DFT results

Crystal	Theory	Depth of the last level below the bottom of the conduction band [eV]	Base-10 logarithm of the dark current density [A/cm²]
Te impurity in 3-µm-thick silicon with a doping concentration of 1.5 × 10¹⁴ cm⁻³	VASP (PBE, full mesh)	0.352	-16.5